When Rh2Ga9 intermetallic [Pc] is calculated with DFT-PBEsol, the TCR at 300 K is 0.35 % per K, the electrical resistivity at 77 K is 13 μΩ cm, the electrical resistivity ρ at 300 K of a 8 nm wire oriented along the most favourable of the three axes is 77 μΩ cm, the current-weighted electron mean free path at 300 K is 4.3 nm, the Drude lifetime τD at T = 300 K is 7.4 fs and the κel at 300 K from the Wiedemann–Franz relation is 11 W m-1 K-1. When the scandium gallium nitride ScGa7N8 [Cm] is calculated with DFT-r2SCAN, the average linear thermal expansivity at T = 300 K is 3.9 ×10⁻⁶ K⁻¹, the mean CLTE, 300 K to 1000 K is 5.4 ×10⁻⁶ K⁻¹, the full-QHA average linear expansion coefficient α at 300 K is 3.9 ×10⁻⁶ K⁻¹, the thermodynamic Gruneisen parameter (300 K) is 0.85, the rate of pressure rise with temperature at constant volume at 300 K is 2.1 MPa/K and the volumetric expansion from zero-point vibrations relative to the static lattice is 0.69 % of volume.